First-principles data

Within DFT (r2SCAN), Y<sub>2</sub>IrSn (P2<sub>1</sub>/m) is found to have a Bader volume averaged over Y sites of 16.7 Å³, a Bader volume averaged over Ir sites of 32.1 Å³ and a Bader volume averaged over Sn sites of 34.4 Å³.
BaPdBi<sub>2</sub> (Cmcm) was studied in r2SCAN+rVV10, where its Bader volume averaged over Ba sites equals 29.2 Å³, its Bader volume averaged over Pd sites equals 23.5 Å³ and its Bader volume averaged over Bi sites equals 34.7 Å³.
ScMnGa (P6<sub>3</sub>/mmc) was studied in DFT (r2SCAN), where its Bader volume averaged over Sc sites equals 11.9 Å³, its Bader volume averaged over Mn sites equals 17.6 Å³ and its Bader volume averaged over Ga sites equals 23.4 Å³.
La4RuSe2S (P2/m) was studied in r2SCAN+rVV10, where its Bader volume averaged over La sites equals 23.0 Å³, its Bader volume averaged over Ru sites equals 31.6 Å³, its Bader volume averaged over Se sites equals 33.5 Å³ and its Bader volume averaged over S sites equals 28.8 Å³.
Within DFT (r2SCAN), Nb<sub>12</sub>O<sub>29</sub>(SeO<sub>4</sub>) (C2) is found to have a Bader volume averaged over Nb sites of 9.3 Å³, a Bader volume averaged over Se sites of 7.8 Å³ and a Bader volume averaged over O sites of 15.0 Å³.
Within DFT (r2SCAN), La<sub>2</sub>Y<sub>3</sub>Au<sub>4</sub> (P2<sub>1</sub>/c) is found to have a Bader volume averaged over La sites of 25.5 Å³, a Bader volume averaged over Y sites of 16.6 Å³ and a Bader volume averaged over Au sites of 34.7 Å³.
Within DFT (r2SCAN), Mo<sub>6</sub>FeNi<sub>3</sub>N<sub>2</sub> (P2<sub>1</sub>) is found to have a Bader volume averaged over Mo sites of 13.4 Å³, a Bader volume averaged over Fe sites of 11.8 Å³, a Bader volume averaged over Ni sites of 12.5 Å³ and a Bader volume averaged over N sites of 8.3 Å³.
Rb<sub>2</sub>ZrS<sub>4</sub> (Pbca) was studied in r2SCAN+rVV10, where its Bader volume averaged over Rb sites equals 27.3 Å³, its Bader volume averaged over Zr sites equals 12.9 Å³ and its Bader volume averaged over S sites equals 31.5 Å³.